Computed values

C adatom on fcc Rh(100), one per surface cell, slab cell with in-plane area A = 116 Å^2 by DFT (r2SCAN) -> mean Rh-C bond length between added atoms and the substrate 2.01 Å